DFT results

compound, space group, case, functional, remark, result
BaIrRh₂In₄, R-3m, +3% biaxial strain in the (11-20) plane, PBEsol+DMFT, -, largest lasting moment of a d shell in the paramagnet 0.055 μB; largest instantaneous moment of a d shell 1.143 μB; mass enhancement of the quasiparticles 1.060
Fe₃Sn, P6₃/mmc, -0.5% uniaxial strain along [1-100], PBEsol+DMFT, -, largest lasting moment of a d shell in the paramagnet 1.675 μB; largest instantaneous moment of a d shell 2.260 μB; mass enhancement of the quasiparticles 4.319
ZrTaNi₂Ge₄, P4mm, -, PBEsol+DMFT, -, largest lasting moment of a d shell in the paramagnet 0.147 μB; largest instantaneous moment of a d shell 1.002 μB; mass enhancement of the quasiparticles 1.235
GdRhGa, Cmcm, -, PBEsol+DMFT, -, largest lasting moment of a d shell in the paramagnet 0.037 μB; largest instantaneous moment of a d shell 1.187 μB; mass enhancement of the quasiparticles 1.026
PtCo₃Pd, Imm2, -, PBEsol+DMFT, -, largest lasting moment of a d shell in the paramagnet 1.410 μB; largest instantaneous moment of a d shell 1.822 μB; mass enhancement of the quasiparticles 3.381
orthorhombic CaVO3, Pnma, at 8 GPa, PBEsol+DMFT, -, largest lasting moment of a d shell in the paramagnet 0.415 μB; largest instantaneous moment of a d shell 1.571 μB; mass enhancement of the quasiparticles 1.667
BaNiS₂O₈, R-3, -, PBEsol+DMFT, -, largest lasting moment of a d shell in the paramagnet 1.884 μB; largest instantaneous moment of a d shell 1.915 μB
Ru₂Co₃Ni₂, R3m, -, PBEsol+DMFT, not the ground state, largest lasting moment of a d shell in the paramagnet 0.750 μB; largest instantaneous moment of a d shell 1.647 μB; mass enhancement of the quasiparticles 1.995
Mn₃P, I-4, +1.6% uniaxial strain along [001], PBEsol+DMFT, -, largest lasting moment of a d shell in the paramagnet 0.710 μB; largest instantaneous moment of a d shell 2.167 μB; mass enhancement of the quasiparticles 1.779
TaMnPt₂, I4/mmm, -, PBEsol+DMFT, -, largest lasting moment of a d shell in the paramagnet 2.872 μB; largest instantaneous moment of a d shell 3.190 μB
Mn₂Pd₃Ni, C2/m, -, PBEsol+DMFT, -, largest lasting moment of a d shell in the paramagnet 3.936 μB; largest instantaneous moment of a d shell 4.028 μB
ordered Hf₀.₅Ti₀.₅WSi₂, Pmmm, -, PBEsol+DMFT, -, largest lasting moment of a d shell in the paramagnet 0.000 μB; largest instantaneous moment of a d shell 1.589 μB; mass enhancement of the quasiparticles 1.021